DFT results

With HSE06, we obtain for AlCoIrTa (P4mm, No. 99) a density of states within about 0.4 eV of the Fermi level of 0.430 states/eV per atom.
With OFR2, we obtain for a Zr_i⁰ center in C3Mo2Zr2 (R3m, No. 160) (calculated in a cell of 28 atoms) a density of states within about 0.4 eV of the Fermi level of 0.415 states/eV per atom.
Calculations on a Cd_Au center in Au2Cu13 (P-1, No. 2) (sublattice concentration 1/4) with r²SCAN+SOC yield a density of states within about 0.4 eV of the Fermi level of 0.287 states/eV per atom.
Calculations on a Nb_Ti center in Cu3Au-type Pt3Ti (sublattice concentration 1/8) with GGA-PBEsol yield a density of states within about 0.4 eV of the Fermi level of 0.916 states/eV per atom.
Calculations on SSc2Si (Cmcm, No. 63) with GGA-PBEsol yield a density of states within about 0.4 eV of the Fermi level of 0.509 states/eV per atom.
Calculations on a Sn_Ge center (8-fold site) in CaGe3Zn4 (P4/mmm, No. 123) (sublattice concentration 1/12) with r²SCAN yield a density of states within about 0.4 eV of the Fermi level of 0.172 states/eV per atom.
With r²SCAN+SOC, we obtain for a V_P⁰ center (site 2 of 3) in AgCu3P4Sr2 (P-4m2, No. 115) (calculated in a cell of 30 atoms) a density of states within about 0.4 eV of the Fermi level of 0.335 states/eV per atom.
With rev-vdW-DF2, we obtain for Sb substituting for Se (site 5 of 5) in Hf3TiSe5Te3 (P3m1) (5% Sb) a density of states within about 0.4 eV of the Fermi level of 0.321 states/eV per atom.
Calculations on an Al_In⁰ center in ordered ZrPdAgIn0.5Al0.5 (P-4m2, No. 115) (calculated in a cell of 32 atoms) with rev-vdW-DF2 yield a density of states within about 0.4 eV of the Fermi level of 0.433 states/eV per atom.
With GGA-PBEsol, we obtain for Co4MoPt2Ta (Amm2, No. 38) a density of states within about 0.4 eV of the Fermi level of 0.862 states/eV per atom, a spin polarisation near the Fermi level of -7.74 % and a largest spin moment on one atom of 0.390 μB.
With LDA, we obtain for Au2Pt3 (P-3m1, No. 164) a density of states within about 0.4 eV of the Fermi level of 0.986 states/eV per atom.
With SG4, we obtain for a Ba_Sr center in AgCa6RhSr2 (Fm-3m, No. 225) (sublattice concentration 1/8) a density of states within about 0.4 eV of the Fermi level of 0.798 states/eV per atom.
Calculations on a N_C center (next to 3 Mo and 3 Ta) in C2MoTa3 (P3m1, No. 156) (sublattice concentration 1/8) with LDA yield a density of states within about 0.4 eV of the Fermi level of 0.364 states/eV per atom.
With GGA-PBEsol, we obtain for a Ni_Rh center in IrNb2Rh (P4/mmm, No. 123) (12.5% Ni-doped) a density of states within about 0.4 eV of the Fermi level of 0.807 states/eV per atom.
With HSE06, we obtain for ScNi2Pt2Zn (Imm2) a density of states within about 0.4 eV of the Fermi level of 0.400 states/eV per atom.
Calculations on a Mn_Fe center in FeIr2Pt (I-4m2, No. 119) (sublattice concentration 1/8) with r²SCAN+rVV10 yield a density of states within about 0.4 eV of the Fermi level of 0.766 states/eV per atom, a spin polarisation near the Fermi level of -2.58 %, a net spin moment of the cell of 29.4 μB and a largest spin moment on one atom of 3.818 μB.
With rev-vdW-DF2, we obtain for a Ge_In center (site 1 of 2) in AsInPd3 (P1, No. 1) (sublattice concentration 1/6) a density of states within about 0.4 eV of the Fermi level of 0.390 states/eV per atom.
With r²SCAN, we obtain for NbRu4Ti3 (P4/mmm, No. 123) a density of states within about 0.4 eV of the Fermi level of 0.540 states/eV per atom.
With GGA-PBEsol, we obtain for a Bi_Si center (4-fold site) in AlNi4Si3Y2 (C222, No. 21) (sublattice concentration 1/9) a density of states within about 0.4 eV of the Fermi level of 0.583 states/eV per atom.
Calculations on a V_Al⁰ center (next to 3 Ag and 9 Al) in Ag3Al5 (P2/m, No. 10) (calculated in a cell of 32 atoms) with r²SCAN yield a density of states within about 0.4 eV of the Fermi level of 0.310 states/eV per atom.
Calculations on an O_i⁰ center in GeSi9Sn4 (Cm, No. 8) (calculated in a cell of 42 atoms) with r²SCAN (remark: doubtful: a reported test of magnetic order or of stability may not show what is said of it) yield a density of states within about 0.4 eV of the Fermi level of 0.112 states/eV per atom.
With OFR2, we obtain for a V_La⁰ center (5-fold site) in As3La8NP3 (R-3m, No. 166) (calculated in a cell of 30 atoms) a density of states within about 0.4 eV of the Fermi level of 0.433 states/eV per atom.
With GGA-PBEsol, we obtain for a Sb_Sn center in Heusler Pd2SnTm (sublattice concentration 1/8) a density of states within about 0.4 eV of the Fermi level of 2.064 states/eV per atom, a spin polarisation near the Fermi level of -77.77 %, a net spin moment of the cell of 11.68 μB and a largest spin moment on one atom of 1.459 μB.
With HSEsol, we obtain for HfIrRhSn (I-4m2, No. 119) (remark: doubtful) a density of states within about 0.4 eV of the Fermi level of 0.128 states/eV per atom.